First-principles data

optB88-vdW//rev-vdW-DF2 gives N2H4 adsorbed on Mo(110) precovered with 12.5 CO per nm² (1.12 nm² cell) (remark: the same calculation in rev-vdW-DF2 missed its lab check on clean surfaces) an Ead (negative = bound) of -1.45 eV and a ΔE_ads relative to the clean surface (positive = weaker adsorption) of 0.26 eV.
r²SCAN+rVV10 predicts that SiH(NMe2)3 adsorbed on bare β-Si3N4(0001) (coverage 0.67 per nm², intact) (remark: not checked against measurements; the surface is metastable, as it has a lower form; at best metastable, as a reacted form is lower in r2SCAN+rVV10) has an energy of adsorption, negative when adsorption is favorable of -3.37 eV.
rev-vdW-DF2 gives Al(C2H5)2F(ads) on NiAl(100) with Al termination (remark: this method missed its lab check; some starts fell apart, so it may be short-lived) an Ead (negative = bound) of -2.12 eV and a formation energy taking Al(s), CH4(g), HF(g) and H2(g) as the reference states of -0.61 eV.
RPBE//rev-vdW-DF2 gives NH-precovered Ir(211) (7.3 NH per nm²) with adsorbed IrF6 (supercell area of 1.09 nm²) (remark: the same calculation in rev-vdW-DF2 missed its lab check on clean surfaces; includes a transfer of charge that depends on the cell, and is probably overstated) an Ead (negative = bound) of -2.12 eV.
rev-vdW-DF2 predicts that SiH2Cl2/Si-terminated TaSi2(10-12) with an Cl precoverage of 9.2 nm⁻² (supercell area of 1.53 nm²) (remark: this method missed its lab check on clean surfaces; the surface itself rearranges; the layer rearranges into a lower form than its reference; it may split as it lands; may include a further rebuilding of the surface; the layer is metastable) has an Ead (negative = bound) of -0.31 eV.
HSE06-D3//r²SCAN+rVV10 gives B2H6 adsorbed on bare hexagonal La2O3(0001) (coverage 0.83 per nm², intact) (remark: not checked against measurements; at best metastable, as a reacted form is lower in r2SCAN+rVV10) an energy of adsorption, negative when adsorption is favorable of -0.45 eV.
RPBE//rev-vdW-DF2 predicts that Al(CH3CH(CH2)CH3)3 adsorbed on the Al-terminated Ni2Al3(10-11) surface (remark: the same calculation in rev-vdW-DF2 missed its lab check; some starts fell apart, so it may be short-lived) has an Ead (negative = bound) of 0.30 eV and an E_form (ref. Al(s), CH4(g), H2(g)) of 9.95 eV.
r²SCAN+rVV10//rev-vdW-DF2 predicts that Al(CH3)2Cl on the Al-terminated (110) surface of γ-TiAl bearing 6.6 I atoms per nm² (supercell area of 1.37 nm²) (remark: the same calculation in rev-vdW-DF2 missed its lab check on clean surfaces; the surface itself rearranges; the layer rearranges into a higher form than its reference, and a lower one may exist; an adsorbed state may be short-lived; may include a further rebuilding of the surface; the slab's lower magnetic state isn't used) has an Ead (negative = bound) of -0.88 eV.
r²SCAN+rVV10 predicts that WCl5 adsorbed on the hydroxylated bixbyite Y2O3 (111) surface (3.1 bridging OH nm⁻²) (molecularly adsorbed at 0.52 per nm²) (remark: not checked against measurements; at best metastable, as a reacted form is lower in r2SCAN+rVV10; a bond of the surface opens) has an energy of adsorption, negative when adsorption is favorable of -4.13 eV.
rev-vdW-DF2//r²SCAN+rVV10 gives aniline adsorbed on hydroxylated tetragonal SrTiO3(001), SrO-ended, with 3.3 OH that bridge two Sr and 3.3 lattice OH per nm² (molecularly adsorbed at 0.83 per nm²) (remark: not checked against measurements; the real surface's reconstruction is left out; the surface is metastable, as it has a lower form; a bond of the surface opens) an energy of adsorption, negative when adsorption is favorable of -0.91 eV.
RPBE//rev-vdW-DF2 predicts that adsorbed Si3H8 on the Si-terminated tetragonal-phase WSi2(112) slab with a preadsorbed CO coverage of 9.6 nm⁻² (supercell area of 1.24 nm²) (remark: the same calculation in rev-vdW-DF2 missed its lab check on clean surfaces; the surface itself rearranges; the layer rearranges into a lower form than its reference; the layer has a lower arrangement that the search missed; the search may have missed a lower arrangement of the layer; may include a further rebuilding of the surface; the layer is metastable) has an Ead (negative = bound) of 0.27 eV and a ΔE_ads relative to the clean surface (positive = weaker adsorption) of -0.01 eV.
rev-vdW-DF2 gives I* on Si-terminated NbSi2(10-12) with Br preadsorbed at a coverage of 6.5 nm⁻² (supercell area of 1.53 nm²) (remark: this method missed its lab check on clean surfaces; the surface itself rearranges) an Ead (negative = bound) of -1.96 eV and a ΔE_ads relative to the clean surface (positive = weaker adsorption) of 0.85 eV.
r²SCAN+rVV10//rev-vdW-DF2 predicts that Sc(N(CH3)2)3 adsorbed on Al/Sc-terminated Al3Sc(111) precovered with 5.4 C2H5 per nm² (supercell area of 2.03 nm²) (remark: the same calculation in rev-vdW-DF2 missed its lab check on clean surfaces) has an Ead (negative = bound) of -1.03 eV.
optB88-vdW//rev-vdW-DF2 predicts that adsorbed C2H2 on Co/Si-terminated CoSi2(110) (remark: the same calculation in rev-vdW-DF2 missed its lab check) has an Ead (negative = bound) of -2.56 eV and a formation energy with CH4(g) and H2(g) as reference states of 1.87 eV.
optB88-vdW//rev-vdW-DF2 predicts that SiH3N(CH3)2 adsorbate on Ni/Si-terminated NiSi(111) with a preadsorbed iPr-dad density of 0.6 nm⁻² (1.54 nm² cell, iPr-dad: 1,4-diisopropyl-1,4-diazabutadiene) (remark: the same calculation in rev-vdW-DF2 missed its lab check on clean surfaces; an adsorbed state may be short-lived) has an Ead (negative = bound) of -1.21 eV.
vdW-DF2 gives C2H4/Cu(100), clean surface (molecularly adsorbed at 0.99 per nm²) (remark: the same calculation in r2SCAN+rVV10 missed its lab check) an energy of adsorption, negative when adsorption is favorable of -0.26 eV.
r²SCAN+rVV10 gives NF3 adsorbed on the hydroxylated bixbyite In2O3 (111) surface (3.4 bridging OH nm⁻²) (molecularly adsorbed at 0.56 per nm²) (remark: not checked against measurements; at best metastable, as a reacted form is lower in r2SCAN+rVV10) an energy of adsorption, negative when adsorption is favorable of -0.40 eV.
HSE06-D3//r²SCAN+rVV10 gives acetic acid adsorbed on fluorinated wurtzite ZnO(0001), with 5.6 bridging F per nm² (molecularly adsorbed at 0.92 per nm²) (remark: not checked against measurements; the slab has an unscreened polarization field; at best metastable, as a reacted form is lower in r2SCAN+rVV10) an energy of adsorption, negative when adsorption is favorable of -1.48 eV.
r²SCAN+rVV10 gives W(NtBu)2(NMe2)2 adsorbed on bare Pd(111) (molecularly adsorbed at 0.61 per nm²) (remark: this method missed its lab check) an energy of adsorption, negative when adsorption is favorable of -3.40 eV.
HSE06-D3//r²SCAN+rVV10 gives MoO2Cl2 adsorption on GaAs(110) bearing Ga–OH and As–H terminations, one per top atom (molecularly adsorbed at 0.74 per nm²) (remark: not checked against measurements; the surface is metastable, as it has a lower form; at best metastable, as a reacted form is lower in r2SCAN+rVV10) an energy of adsorption, negative when adsorption is favorable of -1.38 eV.
RPBE//rev-vdW-DF2 predicts that Ru(acac)2(CO)2 adsorbed on Ru(0001) precovered with 12.6 Si per nm² (1.59 nm² cell, acac: acetylacetonate) (remark: the same calculation in rev-vdW-DF2 missed its lab check on clean surfaces; the surface itself rearranges; an adsorbed state may be short-lived; the layer has a lower arrangement that the search missed; the search may have missed a lower arrangement of the layer) has an Ead (negative = bound) of 0.66 eV and a ΔE_ads relative to the clean surface (positive = weaker adsorption) of 0.14 eV.
optB88-vdW//rev-vdW-DF2 gives Co(CH2CHCH2)(CO)3 on the Co/Si-terminated (100) surface of CoSi at an initial I coverage of 5.1 atoms nm⁻² (supercell area of 1.56 nm²) (remark: the same calculation in rev-vdW-DF2 missed its lab check on clean surfaces) an Ead (negative = bound) of -0.53 eV.
RPBE//rev-vdW-DF2 gives SiH3Cl on Si-terminated C54 TiSi2(111) with preadsorbed N(CH3)2 (3.7 nm⁻²) (supercell area of 1.36 nm²) (remark: the same calculation in rev-vdW-DF2 missed its lab check on clean surfaces; an adsorbed state may be short-lived; it may split as it lands) an Ead (negative = bound) of 0.18 eV.
rev-vdW-DF2 predicts that the CH3NH2 adsorbate on Pt(111) (remark: this method missed its lab check) has an Ead (negative = bound) of -1.44 eV and a formation energy relative to CH4(g), NH3(g) and H2(g) of -0.40 eV.